First-principles data

At the r²SCAN+rVV10 level, Si substituting for Al (site 2 of 2) in Al4TiGeO10 (Amm2) (12.5% Si) shows a theoretical widest DOS gap near the Fermi level E<sub>F</sub> of 3.601 eV and a theoretical energy gap between occupied and unoccupied states of 0.081 eV.
According to PET-OMat-S (machine-learned potential), Ga<sub>Fe</sub> (next to 4 Fe, 3 Ni and 5 Pt) in Fe<sub>5</sub>Ni<sub>4</sub>Pt<sub>4</sub> (P-1) (site fraction 1/10) has a substitution energy of -0.66 eV.
At the optB88-vdW level, the MoW<sub>5</sub> (110) surface (C2/m) (6.0 Å thick film) shows a work function φ of 4.34 eV.
According to PBEsol, BaAgAsTe3 (P21/m) has a mean atomic volume of 29.8 Å3/atom.